First-principles data

W₂IrRu [I4/mmm] by HSE06 → DOS within ~0.2 eV of E_F 0.560 states/eV per atom, mean Fermi speed 7.451 10⁵ m/s, G_VRH 180.9 GPa, isotropic Young's modulus in the Voigt–Reuss–Hill (VRH) scheme 464.4 GPa, C11 495.9 GPa, C12 321.7 GPa
LaPtNiSi [R3m] by HSE06 → DOS within ~0.2 eV of E_F 0.341 states/eV per atom, mean Fermi speed 7.440 10⁵ m/s